Simulation summary

ScNiSi (space group P-62m), on the lattice of ScNiAl by r²SCAN => calculated VBM–CBM gap 0.0 eV
CdPtIn (space group No. 216) by HISS => calculated VBM–CBM gap 0.0 eV